Calculated properties

1. amorphous In-Ga-Zn oxide (In:Ga:Zn = 10:1:1), O atom (bonded to 3 In and 1 Ga at 2.00 to 2.41 Å), defect-free, quenched sample 2: LAK on r2SCAN geometries (remark: such values missed their lab check; a learned potential made the glass) ¹⁷O quadrupolar coupling constant C_Q 2.54 MHz
2. gaseous Cr, name: chromium atom: ωB97M-V//ωB97X-D3(BJ) (remark: not checked against measurements) AIE 6.77 eV